Crystal; Space group; Functional; Remark; Energy of formation [eV/atom]
Zn2InNO2; No. 36; MACE-MPA-0 (machine-learned potential); -; -1.02
NaTaSe2; P-6m2; r²SCAN; -; -1.06
YTa2Rh3; No. 123; PBEsol; -; -0.48
InSb3STe5; No. 8; optB88-vdW; doubtful: it includes the strain energy of another functional's geometry; -0.18
InGa5P3Bi3; No. 156; r²SCAN; -; -0.10
Sr2YScPt4Zn2; No. 21; HSE06; -; -0.95
Sn3Ge3Si2; No. 156; PBEsol; -; 0.09
Li4Rh4PbSi3; I4mm; PET-MAD-S 1.6 (machine-learned potential); -; -0.58
NbV3C4; Pmmm; LDA; doubtful: it includes the strain energy of another functional's geometry; -0.53
YNi2Al; No. 194; r²SCAN; -; -0.57
Pd2Ni4Zn5Cd; No. 139; HSE06; -; -0.34
Fr2Cs3RbH6; No. 8; HSE06; -; -0.15
ScInN2; No. 10; PET-OMAD-S (machine-learned potential); -; -0.93
RbCdBiBr3Cl3; No. 1; HSE06; -; -1.29
Co2MnIn; No. 225; r²SCAN; -; 0.01
ZrTaAl; No. 74; r2SCAN+SOC; -; -0.30
Sn3Ge8Si; P3m1; MACE-MPA-0 (machine-learned potential); -; 0.05
Na2LiZr3Rh3Sn3; No. 44; SG4; -; -0.57
Sc6Co3RuNi2; No. 107; PBEsol; -; -0.45
AgHg2TlSe2S2; No. 8; PET-MAD-S 1.6 (machine-learned potential); -; -0.23
InAl4P3Sb2; R3m; r²SCAN; -; -0.43
InAl3Ga2N6; Cm; PET-OMAD-S (machine-learned potential); -; -0.94
Sc2Ti3N4; No. 164; BEEF-vdW; -; -1.60
SnC2N2Se2; No. 2; rVV10; -; 0.19